The band of the Mo-Cl stretch of Cl bonded to Mo (mixed with the Mo-S stretch of SH bonded to Mo; one mode per cell) at the reacting site after the step O-MoOCl3* + H2S → O-MoOCl2(SH)* + HCl (earlier: MoOCl4 binds at O-H and loses Cl as HCl) on α-cristobalite SiO2(101) slab bearing 4.9 single silanols (≡Si-OH) per square nanometer of surface (1.6 nm² supercell) was studied in r2SCAN+rVV10 (remark: not checked against measurements; the product may have lower forms; less sure, as it couples to atoms that were held), where its IR intensity per cell with the field normal to the surface equals 0.4 km/mol. Within DD-PBE0 on HSE06 geometries, the strontium-strontium pair (Sr(Hf)–Sr(Hf)) in hafnium oxide (Pca21, #29) (charge -1, spin 1/2, about C1 symmetry, nucleus: O with 1 O at 2.06 Å and 4 Hf at 2.14 to 2.29 Å, 2.06 Å from the atom with the most spin) (remark: the electron may be partly the host's own) is found to have an isotropic ¹⁷O HFCC of -80.9 MHz, a ¹⁷O anisotropic hfi parameter (A∥ − a)/2 of -57.2 MHz, a ¹⁷O nuclear quadrupole coupling e²Qq/h of -5.64 MHz and an atomic spin population (Voronoi partitioning) of 0.348 electrons.